{"compound": "Al(C2H5)Cl adsorbate on Al3Ti(110), Al-terminated", "method": "rev-vdW-DF2", "closest Al(ads)–Ti(surf) contact [Å]": 2.68, "shortest bond from adsorbate Al to surface Al [Å]": 2.87, "closest Cl(ads)–Al(surf) contact [Å]": 2.38, "internal Al-C bond length of the adsorbate [Å]": 1.99, "longest carbon-hydrogen bond length in the adsorbate [Å]": 1.11, "carbon–carbon bond length in the adsorbate [Å]": 1.54}